Computed values

With r²SCAN, we obtain for Ag3Cu7 (space group P4mm) a ΔHf of 0.07 eV atom⁻¹.

Calculations on Li at the Pt position in Pt2CuAl (space group P4/mmm, no. 123) (1 in 16) with r²SCAN yield a length of lattice vector a of 3.957 Å, a lattice parameter c of 3.501 Å, an average distance from the dopant site to its 12 nearest neighbors of 2.683 Å and a ΔV/V (per-atom volumes) of -0.332 %.

With HSE, we obtain for a neutral Ru-on-Ti antisite in TiMnRuSi (space group F-43m) (32-atom cell) a DOS near EF (about ±0.4 eV) of 0.209 states/eV per atom, a degree of spin polarisation around EF of -67.10 %, a M_tot per cell of 8 μB and a largest single-site spin moment (m_max) of 2.374 μB.

Calculations on the (110) facet of NaCNS (space group Pnma, no. 62) (9.6 Å film) with LDA yield an ionization potential (IP) of 5.24 eV.

Calculations on CdHg4Se3Te2 (space group Imm2) with GGA-PBEsol yield a GH of 13.84 GPa, an isotropic Young's modulus in the Voigt–Reuss–Hill (VRH) scheme of 37.82 GPa, a Poisson's ratio (Voigt–Reuss–Hill average) of 0.366, a polycrystalline P-wave velocity of 2.947 km s⁻¹, a shear sound speed (polycrystalline) of 1.354 km s⁻¹ and a ΘD (elastic) of 144.7 K.

Calculations on MgCd2SSe2 (space group Cmc21, no. 36) with GGA-PBEsol yield a volume per atom of 26.2 Å³ per atom.

With GGA-PBEsol, we obtain for the (10-10) surface of Mn3Ni (space group P63/mmc) (4.3 Å film) a work function Φ of 4.99 eV.

Calculations on a neutral Zr vacancy (site 2 of 2) in Hf3Zr2N5 (space group Cm) (30-atom cell) with r²SCAN yield a DOS near EF (about ±0.4 eV) of 0.282 states/eV per atom.

Calculations on the (001) surface of MgY2 (space group Cmcm) (5.4 Å film) with r2SCAN+D3(BJ)-ATM yield a surface energy of 1.05 J m⁻².

Calculations on Zn at the In position (site 1 of 5) in Ba2AgIn7 (space group C222, no. 21) (1 in 21) with r²SCAN yield a DOS near EF (about ±0.4 eV) of 0.372 states/eV per atom.

With r²SCAN, we obtain for vanadium at the Ir position in Cu3Au-type TiIr3 (1 in 24) a substitution energy E_sub of 0.38 eV.

Calculations on Ge at the Ga position in Mg3Ni2Ga (space group Fd-3m, no. 227) (1 in 4) with vdW-DF3-opt2 yield a DOS near EF (about ±0.4 eV) of 0.442 states/eV per atom.

With r2SCAN+D3(BJ)-ATM, we obtain for Rh at the Cu position in delafossite YCuO2 (space group R-3m, no. 166) (25% Rh) (remark: doubtful: differences from other cells or methods may come from unequal k-meshes, smearings or other settings) a largest single-site spin moment (m_max) of 1.377 μB.

Calculations on a neutral Sr vacancy (3-fold site) in Sr5Pd2Sn (space group Fmmm) (32-atom cell) with rev-vdW-DF2 yield a DOS near EF (about ±0.4 eV) of 0.505 states/eV per atom.

With GGA-PBEsol, we obtain for the (001) facet of Ti2NbGe6 (space group C222, no. 21) (20.2 Å film) a surface energy of 1.80 J m⁻².

With HSE, we obtain for the (10-10) surface of Ni2Zn2Ge (space group P-3m1) (10.2 Å film) (remark: doubtful: it includes the strain energy of another functional's geometry) a surface energy of 1.56 J m⁻².